Computed values

Within r2SCAN ΔSCF on r2SCAN+rVV10 geometries, a surface W atom (bonded to 10 W, and to C and Al of the adsorbate; 0.1 Å above the adsorbate-free surface's top heavy atom; one of 2 alike) beside intact adsorbed AlEt3 on bare W(110) surface (coverage 0.88 × 10¹⁴ cm⁻²) (remark: its lab check passed, but had no case like this; at best metastable, as a reacted form is lower) is found to have a core-level W 4f7/2 binding energy (from the Fermi level, calibrated to one measured line) of 31.11 eV, a core-level W 4f7/2 binding-energy shift (relative to the substrate's own line) of -0.28 eV, an initial-state part of the W 4f7/2 shift (relative to the substrate's own line) of -0.14 eV and a final-state (screening) part of the W 4f7/2 shift (relative to the substrate's own line) of -0.14 eV. Within LAK ΔSCF on r2SCAN geometries, a W atom (bonded to 10 W at 2.57 to 3.20 Å and 2 Hf at 3.22 to 3.56 Å; 2.0 Å from the defect's centre; in the electrode's outer plane) at an O vacancy (1.9 Å into the monoclinic HfO2(010) from the electrode's outer plane) in a stack of metal-insulator-metal stack (monoclinic HfO₂(010), W(110) electrodes, O excess of 5.6 atoms/nm²) (remark: atoms' shifts narrowly missed their lab check; one small model of the interface) is found to have a core-level W 4f7/2 binding energy (from the Fermi level, calibrated to one measured line) of 30.65 eV and a core-level W 4f binding-energy shift (relative to the mean line inside the electrode without the defect) of -0.51 eV. A W atom (in Cl4W; bonded to 4 Cl, and to N of the surface) of the adsorbed product of the step WCl5 → WCl4* + Cl* on bare TiN (100) substrate (coverage 0.86 × 10¹⁴ cm⁻²) was studied in RPBE ΔSCF on r2SCAN+rVV10 geometries (remark: its lab check passed, but had no case like this; may be in another magnetic state; its calibration, in a metal, may not carry over; the product may have lower forms; less sure for a transition metal in a compound), where its core-level W 4f7/2 binding energy (from the Fermi level, calibrated to one measured line) equals 31.89 eV.